Crystal; Symmetry; Case; Theory; Ionization potential (IP) [eV]
ordered CdSe₀.₂₅Te₀.₇₅(010) surface; Cm; film 11.5 angstroms in thickness; GGA-PBEsol; 5.5
zinc blende Si₀.₅Ge₀.₅(110) surface; -; 15.7 Å thick hydrogen-passivated film; GGA-PBE; 4.4
GeSiO4; P-421m; (100) surface, 8.6 Å film; r²SCAN; 8.9
chalcopyrite BeSnAs2; I-42d; (110) surface, 4.0 Å film; GGA-PBEsol; 5.1
beta-Si3N4; P63/m; (0001) surface, 4.4 Å film; PBE0@PBE; 7.1
ordered Ga₀.₅Al₀.₅P₀.₅Sb₀.₅(112̄0) surface; P3m1; film 6.2 angstroms in thickness; HSE; 5.5
vacancy-ordered double perovskite Rb2SnBr6; Fm-3m; (111) surface, 6.4 Å film; GGA-PBE; 6.4
Bi₂Te₂Se; R3̄m; freestanding sheet, 1 monolayer; PBE+D3(BJ); 5.3
beta-Ge3N4; P63/m; (0001) surface, 4.6 Å film; HSE06@PBE; 6.9
IrSbTe; Pca21; (100) surface, 9.6 Å film; revPBE; 4.7
Cd₂HgS₂Se(112̄0) surface; P3m1; film 4.3 angstroms in thickness; HSE06@PBE; 6.4
SnO2; -; (100) film, about 12 Å thick; GGA-PBEsol; 8.1